DFT results

At the HSE06+D3(BJ) level, ordered Sn₂Se₂.₅S₀.₅ (space group P2/m, No. 10) shows a DOS near E_F (about ±0.4 eV) of 0.282 states/eV per atom and an enthalpy of mixing ΔH_mix from the R3̄m end members Sn₂Se₃ and Sn₂S₃ of 0.921 meV/atom.

At the GGA-PBEsol level, Al₃Ni₄Ta₂Ge₃ (space group I4/mmm, No. 139) shows a DOS near E_F (about ±0.4 eV) of 0.338 states/eV per atom.

According to HISS, Ga₂Nb₃TaB₂ (space group Cm, No. 8) has a DOS near E_F (about ±0.4 eV) of 0.265 states/eV per atom and an enthalpy of mixing ΔH_mix from the R3m end members Ta₂GaB and Nb₂GaB of 2.017 meV/atom.

At the DFT-LDA level, CrRu3 (space group Pm-3m) shows a DOS near E_F (about ±0.4 eV) of 1.188 states/eV per atom.

According to BLYP, TiTe2 (space group Fd-3m) has a DOS near E_F (about ±0.4 eV) of 0.639 states/eV per atom.

According to WC, P-AlTi₃C has a DOS near E_F (about ±0.4 eV) of 0.683 states/eV per atom.

At the SG4 level, Cu3Sn (space group Immm) shows a DOS near E_F (about ±0.4 eV) of 0.252 states/eV per atom.

According to r²SCAN, Hg2AuCu (space group P4/mmm) has a DOS near E_F (about ±0.4 eV) of 0.283 states/eV per atom and a highest zone-center phonon frequency of the computed cell of 151.4 cm⁻¹.

According to HSE, Ga₇PBi₆ (space group I4̄m2, No. 119) has a DOS near E_F (about ±0.4 eV) of 0.056 states/eV per atom.

At the DFT-LDA level, Si₂CGe (space group Fmm2, No. 42) shows a DOS near E_F (about ±0.4 eV) of 0.085 states/eV per atom.

At the r2SCAN+rVV10 level, L12 TiNi3 (space group Pm-3m) shows a DOS near E_F (about ±0.4 eV) of 0.661 states/eV per atom.

According to HSE, HfZnSb (space group P4/nmm, No. 129) has a DOS near E_F (about ±0.4 eV) of 0.305 states/eV per atom.

At the LDA (VWN) level, NiRhMg₄ (space group I422, No. 97) shows a DOS near E_F (about ±0.4 eV) of 0.466 states/eV per atom.

At the optB88-vdW level, In₂AuAgZr₈ (space group C2/m, No. 12) shows a DOS near E_F (about ±0.4 eV) of 0.960 states/eV per atom.

According to HSE, cubic perovskite FeBaO₃ has a DOS near E_F (about ±0.4 eV) of 0.096 states/eV per atom, a spin polarization ratio near the Fermi energy of 92.71 % and a maximum site-projected spin moment of 3.724 μB.

At the GGA-PBEsol level, ordered GeAs₀.₅P₀.₅ (space group I4₁md, No. 109) shows a DOS near E_F (about ±0.4 eV) of 0.252 states/eV per atom, a highest zone-center phonon frequency of the computed cell of 312.0 cm⁻¹ and an enthalpy of mixing ΔH_mix from the I4mm end members GeP and GeAs of 14.27 meV/atom.

At the OFR2 level, Ta4GeP3 (space group C2) shows a DOS near E_F (about ±0.4 eV) of 0.472 states/eV per atom.

According to DFT-LDA, AgIrBa₂N (space group P4/mmm, No. 123) has a DOS near E_F (about ±0.4 eV) of 0.360 states/eV per atom.

At the DFT-LDA level, Cu₃Sr₂O₅ (space group Cmmm, No. 65) shows a DOS near E_F (about ±0.4 eV) of 0.281 states/eV per atom.

According to optB88-vdW, Ag₄Pd₅ (space group I4/mmm, No. 139) has a DOS near E_F (about ±0.4 eV) of 0.683 states/eV per atom.

At the SCAN level, Zr₄S₃Se₂Te₃ (space group P3m1, No. 156) shows a DOS near E_F (about ±0.4 eV) of 0.403 states/eV per atom.

At the r2SCAN+rVV10+SOC level, Ru₂LaSiGeN (space group I4mm, No. 107) shows a DOS near E_F (about ±0.4 eV) of 0.404 states/eV per atom.

According to r2SCAN+rVV10, GeIn₄STe₆ (space group P3̄m1, No. 164) has a DOS near E_F (about ±0.4 eV) of 0.246 states/eV per atom.

According to GGA-PBEsol, Ir₃Mn (space group P4/mmm, No. 123) ((110)-plane biaxial strain: +0.75%) (remark: not the ground state) has a DOS near E_F (about ±0.4 eV) of 1.009 states/eV per atom, a highest zone-center phonon frequency of the computed cell of 252.2 cm⁻¹, a maximum site-projected spin moment of 2.402 μB, an energy relative to the unstrained structure of 3.316 meV/atom and an average in-plane normal stress (+ tensile, − compressive) of 5.098 GPa.